First-principles data

rSCAN predicts that MgAl in Fd-3m, No. 227 (remark: doubtful: it includes the strain energy of another functional's geometry) has a formation energy of 0.0 eV per atom.
revPBE gives WSiC2 in P63mc, No. 186 (remark: doubtful: it includes the strain energy of another functional's geometry) a formation energy of 0.3 eV per atom.
PBEsol predicts that InGaNSb in R3m, No. 160 has a formation energy of 0.1 eV per atom.
LDA gives CuWMoAl in F-43m, No. 216 a formation energy of 0.2 eV per atom.
PBE gives MoPdGe in P4/nmm a formation energy of -0.1 eV per atom.
r²SCAN+D4 gives SbGaSeTe2 in R3m, No. 160 (remark: doubtful: it includes the strain energy of another functional's geometry) a formation energy of -0.2 eV per atom.
SevenNet-l3i5 (machine-learned potential) gives Al2AsSb in P-4m2, No. 115 a formation energy of -0.3 eV per atom.
MACE-MPA-0 (machine-learned potential) gives La2MnCoSi2 in P-4m2, No. 115 a formation energy of -0.6 eV per atom.
PBE gives Ca2NH in P-3m1 a formation energy of -0.7 eV per atom.
LDA gives BaMnSb2 in I4/mmm, No. 139 (remark: doubtful: it includes the strain energy of another functional's geometry) a formation energy of -0.4 eV per atom.
PBE gives Ru2CoPdSi8 in R3m, No. 160 a formation energy of -0.3 eV per atom.
LDA predicts that Ba4Bi3 in I-43d, No. 220 (remark: doubtful: it includes the strain energy of another functional's geometry) has a formation energy of -1.0 eV per atom.
vdW-DF-cx gives AuAgSn2 in P-3m1, No. 164 a formation energy of 0.0 eV per atom.
PBEsol gives AuFeO2 in C2/m, No. 12 a formation energy of -0.8 eV per atom.
PBEsol gives ScYN2 in P4/mmm, No. 123 a formation energy of -1.9 eV per atom.
SevenNet-l3i5+D3(BJ) (machine-learned potential) predicts that Sr4As2O in I4/mmm, No. 139 has a formation energy of -1.7 eV per atom.
PBE gives Mo2PtSe2Te4 in P3m1 (remark: doubtful: it includes the strain energy of another functional's geometry) a formation energy of -0.1 eV per atom.
r²SCAN+rVV10 gives AlBP2 in P-4m2, No. 115 a formation energy of -0.3 eV per atom.
SevenNet-l3i5 (machine-learned potential) predicts that Zn6SeSTe4 in P3, No. 143 has a formation energy of -0.5 eV per atom.
PBE+U predicts that CsK2Ni2F9 in P63/mmc has a formation energy of -2.4 eV per atom.
PBEsol predicts that TiGeO4 in Pmn21, No. 31 has a formation energy of -2.5 eV per atom.
LDA gives Fe2NiCu in Cm, No. 8 a formation energy of 0.1 eV per atom.
MACE-MPA-0 (machine-learned potential) gives RuCoPtNi in Pmmm, No. 47 a formation energy of 0.1 eV per atom.
PBEsol predicts that Mn2Ni4ZnSi in R-3m, No. 166 has a formation energy of -0.3 eV per atom.